Simulation summary

CdTa2Mo (P4/mmm, #123), using the CdZr2Mo cell parameters by vdW-DF-C09 → mean density of states in a window of roughly ±0.2 eV centred on EF 0.488 states/eV per atom
K2MnGeF6 (R-3, #148), 120° spin-spiral state by hybrid DFT (HSE06) → highest spin moment of any atom 4.624 μB
In2Sn7 (P-31m, #162) by MACE-MPA-0 (machine-learned potential) → K0 44 GPa
AgLiCdSiSe4 (I-4) by hybrid DFT (HSE06) → computed minimum direct band gap 2.292 eV, reciprocal of the direction-averaged inverse hole effective mass 0.900 mₑ
Ta5Au7 (C2/m, #12) by DFT (r2SCAN) → average distance from the Ta site to its 12 nearest neighbors 2.901 angstrom
Hf2GeSiO8 (I-4), +0.5% biaxial strain in the (001) plane by DFT (r2SCAN) (remark: doubtful) → reciprocal of the direction-averaged inverse hole effective mass 1.514 mₑ
Fe2CrCSn (P4/mmm, #123), under biaxial strain of -1% in the (001) plane by rVV10 → net magnetization 0.7 Bohr magnetons per atom
rhombohedral LN (R3c, #161), applied [0001]–[11-20] shear of +6.75% by hybrid DFT (HSE06) → mean NN distance 1.887 angstrom, shortest Li–neighbor distance in the first coordination shell 1.987 angstrom, largest Li–ligand distance in the first coordination shell 2.239 angstrom
MnIr2Al3 (P4/mmm, #123), -3.6% equibiaxial strain in (110), other strain components zero by MACE-MPA-0 (machine-learned potential) → total energy per atom referenced to zero strain 55.43 meV/atom, average in-plane stress (tensile positive) -21.94 GPa
LiTaPt2 (P4/mmm) by MACE-MPA-0 (machine-learned potential) → C44 78.31 GPa, Voigt-Reuss-Hill Poisson ratio ν_VRH 0.280, polycrystalline longitudinal sound velocity 3.584 km s⁻¹, transverse wave speed cT in a polycrystalline solid 1.982 km s⁻¹, elastic-constant Debye temperature TD 266.4 K
Co4Ga3Sn (R-3m, #166) by hybrid DFT (HSE06) → net magnetization 0.5 Bohr magnetons per atom
zinc-blende beryllia by TPSS → computed minimum direct band gap 7.692 eV [experimental value: BeO (P63mc): band gap 10.6 eV]
CaSc2FeO6 (R-3, #148) by mTASK → net magnetization 0.4 Bohr magnetons per atom
HfZrMo4O16 (Pm, #6) by DFT (r2SCAN) → shortest Mo–neighbor distance in the first coordination shell 1.696 angstrom, largest Mo–ligand distance in the first coordination shell 1.816 angstrom
Fe5BSi2 (I4/mcm, #140) by DFT (LDA) → mean density of states in a window of roughly ±0.4 eV centred on EF 1.038 states/eV per atom, spin polarisation of the electronic states near the Fermi level -33.31 %, highest spin moment of any atom 1.750 μB
VSi4C5 (R3m), on the lattice of HfSi4C5 by DFT-PBEsol → computed band gap 0.0 eV
TaSn3S8 (P-3m1), -1.5% biaxial strain in the (0001) plane by r²SCAN+D3(BJ) → atomic volume 22 Å^3/atom
Tl2ZnF4 (I4/mmm, #139), under biaxial strain of -2% in the (001) plane by hybrid DFT (HSE06) → computed band gap 4.8 eV
In5GaAs2Sb4 (Cm, #8), under biaxial strain of -0.5% in the (010) plane by PET-OMat-S (machine-learned potential) → total energy per atom referenced to zero strain 0.422 meV/atom, average in-plane stress (tensile positive) -0.413 GPa
ZnRhTe (F-43m, #216), using the MnRhTe cell parameters by PBEsol+SOC → mean density of states in a window of roughly ±0.2 eV centred on EF 0.448 states/eV per atom
Bi2SbGaS6 (R3m, #160), at 1.5 GPa by r²SCAN+D4 → reciprocal of the direction-averaged inverse hole effective mass 0.564 mₑ
2H-niobium disulphide, +2% axial strain along [11-20] at fixed cross-section by r²SCAN+rVV10 → mean density of states in a window of roughly ±0.2 eV centred on EF 0.918 states/eV per atom
Zr5Ir4Co (P4/mmm, #123) by r²SCAN+SOC → net magnetization 0.1 Bohr magnetons per atom
IrIn4 (Im-3m, #229) by DFT-PBEsol → ΔEf 0.0 eV per atom